- free-standing HfO2 slab (parent phase: polar orthorhombic Pca21, orientation: (010), cation layers: 6), bulk P along [001], H2O surface density of 2 per 26 Å² on each of the two faces: LDA on r2SCAN+rVV10 geometries (remark: the same calculation in r2SCAN+rVV10 missed its lab check) surface energy (mean of both faces, relative to the crystal and free H2O at 0 K) -0.50 J/m2, energy change from the bare film (per H2O taken up, negative if favorable) -2.158 eV
- the aqueous cleavage of the Si-O bond of SiF3-OSi(OH)2F (a cluster model of SiO2) by OH⁻, 3 further explicit waters, etchant at 1 mol/L, associative path: ωB97M-V/SMD//B3LYP-D4 (remark: this method missed its lab check) Gibbs energy barrier at 25 °C (largest rise from the reactants or any minimum reached first) 70.2 kJ/mol, log10 of the Eyring rate per bond in s⁻¹ (25 °C, 1 mol/L of etchant) 0.5